Computed values

Compound & Space group & Case & Method & Remark & Minimum acoustic wave modulus ρv_min² (15% strain in tension) [GPa] & Minimum acoustic wave modulus ρv_min² (18% strain in tension) [GPa] \\
\hline
nickel monoaluminide & Pm-3m & uniaxial deformation normal to the (111) planes, Poisson effect suppressed & DFT-r2SCAN & past the first instability in r2SCAN & 16.1 & 9.3 \\